Cr3Co2LuS8 in #166 was studied in DFT-r2SCAN, where its density equals 4.53 g/cm³, its energy above competing phases equals 53 meV/atom and its cohesive energy equals 4.52 eV/atom. Within DFT-r2SCAN, cubic Laves phase Be2Cu is found to have a density of 5.11 g/cm³, an energy above competing phases of -32 meV/atom, a cohesive energy of 3.98 eV/atom and a states at Fermi level of 0.14 per eV per atom. Experimentally, CoWB (Pnma) has a density of 13.69 g/cm³. CoWB in #62 was studied in DFT-PBE, where its density equals 13.65 g/cm³, its energy above competing phases equals -47 meV/atom, its cohesive energy equals 6.99 eV/atom and its states at Fermi level equals 0.22 per eV per atom. Ni2NaF6 in #31 was studied in r²SCAN+U, where its density equals 4.03 g/cm³, its energy above competing phases equals 44 meV/atom and its states at Fermi level equals 0.16 per eV per atom. CuNaSe in #186 was studied in DFT-r2SCAN, where its density equals 4.06 g/cm³, its energy above competing phases equals 93 meV/atom and its cohesive energy equals 3.17 eV/atom. NiRa2PoO6 in #166 was studied in r²SCAN+U, where its density equals 8.78 g/cm³ and its energy above competing phases equals -3 meV/atom. LaYNiMnO6 in P-1 was studied in DFT-r2SCAN, where its density equals 6.46 g/cm³, its energy above competing phases equals 21 meV/atom and its cohesive energy equals 6.13 eV/atom. Within DFT-r2SCAN, SnCe3 in #221 is found to have a density of 7.73 g/cm³, a cohesive energy of 4.32 eV/atom and a states at Fermi level of 1.44 per eV per atom. Within r²SCAN+U, WMnLiCl6 in #5 is found to have a density of 3.59 g/cm³ and an energy above competing phases of -9 meV/atom. AlMg2Si2N5 in #8 (spin-unpolarized) was studied in DFT-r2SCAN, where its density equals 3.17 g/cm³ and its cohesive energy equals 5.42 eV/atom. Rb2FeTiO4 in Cmc21 was studied in r²SCAN+U, where its density equals 3.80 g/cm³ and its energy above competing phases equals 24 meV/atom. Within r²SCAN+rVV10, ErTl3Br6 in #5 is found to have a density of 5.57 g/cm³ and an energy above competing phases of 39 meV/atom. W3Ni3Si2P in P-62m was studied in DFT-r2SCAN, where its density equals 12.08 g/cm³, its energy above competing phases equals 51 meV/atom, its cohesive energy equals 5.99 eV/atom and its states at Fermi level equals 0.60 per eV per atom. Within DFT-r2SCAN, MoVTiB6 in #187 is found to have a density of 5.77 g/cm³, an energy above competing phases of 47 meV/atom, a cohesive energy of 6.52 eV/atom and a states at Fermi level of 0.38 per eV per atom. Within DFT-PBE, Rh2ZrGa in Fm-3m is found to have a density of 9.58 g/cm³, an energy above competing phases of -62 meV/atom, a cohesive energy of 5.90 eV/atom and a states at Fermi level of 0.99 per eV per atom. LaBSe3 in #33 was studied in DFT-PBE, where its density equals 5.23 g/cm³, its energy above competing phases equals 35 meV/atom and its cohesive energy equals 4.74 eV/atom. In experiments on CuI (F-43m), the density is 5.65 g/cm³ (298 K). gamma-copper iodide was studied in vdW-DF-cx, where its density equals 5.91 g/cm³ and its energy above competing phases equals 33 meV/atom. When Al2Ru (Fddd) is measured, the density is 6.206 g/cm³ (X-ray). Within DFT-r2SCAN, C54 Al2Ru is found to have a density of 6.24 g/cm³ and a cohesive energy of 5.26 eV/atom. Within DFT-r2SCAN, U2Ba2Cs2O9 in #164 is found to have a density of 6.88 g/cm³, an energy above competing phases of 42 meV/atom and a cohesive energy of 5.88 eV/atom. HgBO2 in C2/c was studied in DFT-r2SCAN, where its density equals 6.59 g/cm³, its energy above competing phases equals 15 meV/atom and its cohesive energy equals 4.78 eV/atom. Ag2BaSiTe4 in I-42m was studied in DFT-PBE, where its density equals 5.62 g/cm³, its energy above competing phases equals 4 meV/atom and its cohesive energy equals 3.17 eV/atom. When FeBr2 (P-3m1) is measured, the density is 4.636 g/cm³ (C6) and the cohesive energy is 3.09 eV per atom (heats of formation). Within r²SCAN+rVV10, CdI2-type iron(II) bromide is found to have a density of 4.79 g/cm³, an energy above competing phases of -69 meV/atom and a cohesive energy of 3.33 eV/atom. Ra3MoO6 in C2/m was studied in DFT-r2SCAN, where its density equals 8.03 g/cm³, its energy above competing phases equals 6 meV/atom and its cohesive energy equals 5.37 eV/atom. Within r²SCAN+rVV10, ZrSeCl in #2 is found to have a density of 4.57 g/cm³, an energy above competing phases of 83 meV/atom, a cohesive energy of 5.08 eV/atom and a states at Fermi level of 0.54 per eV per atom.